When SrScAgTe3 in P2_1/m is calculated with GGA-PBEsol, the calculated VBM–CBM gap is 0.2 eV.

When FeSnPb2O6 in R3 is calculated with r2SCAN meta-GGA, the calculated VBM–CBM gap is 0.0 eV.

We ran HSE06 hybrid DFT on AgCu2LaBi2 in P-3m1 and found that its calculated VBM–CBM gap is 0.0 eV.

When BePb3S4 in P-43m (fixed BeCd3S4 cell) is calculated with r2SCAN meta-GGA, the calculated VBM–CBM gap is 0.0 eV.

When NbW3S3Se5 in P3m1 is calculated with HSE06+D3(BJ), the calculated VBM–CBM gap is 0.0 eV.

We ran DFT-LDA on BaCuSn2 in Cmcm and found that its calculated VBM–CBM gap is 0.0 eV.

We ran HSE06 hybrid DFT on Cs2Rb2HgSb2 in R-3m (under biaxial strain of +2% in the (0001) plane, other dimensions fixed) and found that its calculated VBM–CBM gap is 1.2 eV.

When Cs2KCrBrCl5 in I4mm is calculated with HSE06 hybrid DFT, the calculated VBM–CBM gap is 3.6 eV.

When Cd8Pb in I4/mmm is calculated with DFT-LDA, the calculated VBM–CBM gap is 0.0 eV.

When ZrSnTe4 in Cmc2_1 (+0.75% axial strain in the [010] direction) is calculated with HSE06+D3, the calculated VBM–CBM gap is 0.7 eV.

When Zn2LaAuTe4 in P2/m is calculated with HSE06 hybrid DFT (remark: doubtful), the calculated VBM–CBM gap is 0.3 eV.

We ran r2SCAN meta-GGA on NiCo in Pmma (external pressure of 9 GPa) and found that its calculated VBM–CBM gap is 0.0 eV.

We ran r2SCAN meta-GGA on SnGe6Si in Amm2 and found that its calculated VBM–CBM gap is 0.0 eV.

We ran DD-r²SCANH on rhombohedral Se in R-3 (external pressure of 3 GPa) and found that its calculated VBM–CBM gap is 1.8 eV. Experimentally, Se (rhombohedral (Se6 rings), R-3) at ambient pressure has a band gap of 1.9 eV.

When CrS2 in R3m is calculated with HSE06 hybrid DFT, the calculated VBM–CBM gap is 1.0 eV.

We ran HSE06@PBE on ZnS in P6_3mc (under biaxial strain of +3% in the (0001) plane) and found that its calculated VBM–CBM gap is 2.9 eV. As measured, unstrained ZnS (β (cubic)) has a band gap of 3.6 eV (direct).